crystal, space group, case, theory, substitution energy [eV]
Co7Ta6, R-3m, "Ni incorporated on the Co sublattice (Ni_Co) (6-fold site), 1 out of 28", r2SCAN meta-GGA, -0.27